Calculated properties

| Formula | Symmetry | System | Method | Average DOS within approximately ±0.2 eV of the Fermi level [states/eV per atom] |
|---|---|---|---|---|
| Sc2AgGa2 | P4/mbm | (100) surface, 6.7 Å film | DFT-PBEsol | 1.056 |